Simulation summary

When orthorhombic YFeO3 (Pnma) is calculated with revPBE, the maximum phonon frequency at Γ with the non-analytical term correction is 544 cm^-1.
We ran DFT (PBE) on Rb2ZrF6 (P-3m1) and found that its maximum phonon frequency at Γ with the non-analytical term correction is 553 cm^-1.
We ran r2SCAN0 on Li2ZrF6 (P-31m) and found that its maximum phonon frequency at Γ with the non-analytical term correction is 650 cm^-1.
We ran PBE+D3 on SrFe12O19 (P63/mmc) (remark: D3 may have made this false; the same as without the splitting, since it is a metal in PBE+D3) and found that its maximum phonon frequency at Γ with the non-analytical term correction is 614 cm^-1.
When rock-salt SrO (Fm-3m) is calculated with r2SCAN+rVV10, the maximum phonon frequency at Γ with the non-analytical term correction is 477 cm^-1 and the zone-center LO phonon frequency is 477 cm^-1. As measured, it has a zone-centre LO phonon of 487 cm⁻¹ (approximate, from high-frequency cut-off, second-order Raman).
We ran revPBE on perovskite KMgF3 (Pm-3m) and found that its maximum phonon frequency at Γ with the non-analytical term correction is 488 cm^-1.
When spinel Cr₂ZnO₄ is calculated with PBEsol+U, on the crystal relaxed again in that, with a U of 2.8 eV on Cr, the maximum phonon frequency at Γ with the non-analytical term correction is 686 cm^-1.
We ran rVV10 on rutile RuO₂ (remark: the same as without the splitting, since it is a metal in rVV10) and found that its maximum phonon frequency at Γ with the non-analytical term correction is 678 cm^-1.
When Ti₄AlN₃ (P6₃/mmc, hexagonal) is calculated with vdW-DF3-opt2 (remark: the same as without the splitting, since it is a metal in vdW-DF3-opt2), the maximum phonon frequency at Γ with the non-analytical term correction is 614 cm^-1.
When Na2Ti3O7 (P21/m) is calculated with PBE+D3, the maximum phonon frequency at Γ with the non-analytical term correction is 935 cm^-1.
When chalcostibite CuSbS₂ is calculated with RPBE, the maximum phonon frequency at Γ with the non-analytical term correction is 318 cm^-1.
When rocksalt NaCl (Fm3̄m, cubic) is calculated with r2SCAN0, the maximum phonon frequency at Γ with the non-analytical term correction is 265 cm^-1 and the zone-center LO phonon frequency is 265 cm^-1. As measured, NaCl (Fm-3m) has a zone-centre LO phonon of 264 cm⁻¹ (NaCl structure, 80 K, inelastic neutron scattering).
When chalcopyrite ZnGeP₂ is calculated with BLYP, the maximum phonon frequency at Γ with the non-analytical term correction is 353 cm^-1.
We ran RPBE on C (Fd-3m) and found that its maximum phonon frequency at Γ with the non-analytical term correction is 1278 cm^-1. In the lab, C (Fd-3m) shows a zone-centre LO phonon of 1331 cm⁻¹ (diamond, degenerate with TO, Raman).
When hcp Mg (P6₃/mmc, hexagonal) is calculated with optB86b-vdW (remark: the same as without the splitting, since it has no polar mode), the maximum phonon frequency at Γ with the non-analytical term correction is 246 cm^-1.
When orthorhombic Cu₃YBa₂O₇ is calculated with BEEF-vdW (remark: the same as without the splitting, since it is a metal in BEEF-vdW), the maximum phonon frequency at Γ with the non-analytical term correction is 542 cm^-1.